[DFT (r2SCAN)] amorphous In-Ga-O with In:Ga = 1:5, Ga atom (with a share of the trapped electrons; neighbours O at 1.84, 1.86 and 1.87 Å; nearest metal In at 2.58 Å; 1.82 Å from the defect) at an O vacancy holding one H (charge -1; as H on metal; the missing O was bonded to 1 In and 2 Ga; nearest metals Ga at 1.8 Å, In at 2.1 Å, Ga at 2.1 Å, Ga at 3.4 Å and Ga at 3.6 Å) (remark: such values missed their lab check; a learned potential made the glass; metals trap two of the electrons, and in HSE06 such forms are almost never as stable as charge +1): C_Q(⁷¹Ga) = 20.2 MHz, EFG asymmetry parameter η = 0.70
[LAK on r2SCAN geometries] amorphous In-Ga-O with In:Ga = 1:2, Ga atom (bonded to 4 O; 3.09 Å from the defect) at an O vacancy holding one H (charge -1; as H on metal; the missing O was bonded to 3 Ga; nearest metals Ga at 1.9 Å, Ga at 2.1 Å, Ga at 2.4 Å, Ga at 2.7 Å and Ga at 3.4 Å) (remark: such values missed their lab check; a learned potential made the glass; it may ionize in a larger cell; metals trap two of the electrons, and in HSE06 such forms are almost never as stable as charge +1): C_Q(⁷¹Ga) = 21.2 MHz
[DFT (r2SCAN)] amorphous mixed oxide of indium, gallium and zinc in the atomic proportions 1:4:1, Ga atom (bonded to 4 O; 3.97 Å from the defect) at an O vacancy (charge +2; the missing O was bonded to 2 Ga and 1 Zn; nearest metals Zn at 2.0 Å, Ga at 2.4 Å, Ga at 3.0 Å, Zn at 3.5 Å and In at 3.6 Å) (remark: such values missed their lab check; a learned potential made the glass): C_Q(⁷¹Ga) = 23.8 MHz, EFG asymmetry parameter η = 0.24
[DFT (r2SCAN)] amorphous Ga-Zn-O with Ga:Zn = 2:1, Ga atom (bonded to 4 O; 3.46 Å from the defect) at an O vacancy holding one H (charge +1; as H on metal; the missing O was bonded to 3 Ga; nearest metals Ga at 1.8 Å, Ga at 1.9 Å, Ga at 2.9 Å, Ga at 3.5 Å and Zn at 3.5 Å) (remark: such values missed their lab check; a learned potential made the glass; the sign means little, as η is near 1): C_Q(⁷¹Ga) = 8.0 MHz, EFG asymmetry parameter η = 1